As3BiCa4Sr12Te10 (space group Pm)
functional: r2SCAN+rVV10
bulk modulus: 36 GPa

TiSi2O6 (space group C2/c)
functional: r2SCAN
calculated band gap: 4.69 eV

Zr3B4C (space group R-3m), (10-14) surface
functional: r2SCAN
work function: 3.22 eV

Cu2TiCl6 (copper titanium chloride) (space group P-1), (001) surface, slab: large
functional: the study of adsorption in HSE06+D4 (starting from r2SCAN+rVV10's structures)
adsorption energy of CO by HSE06+D4: -0.58 eV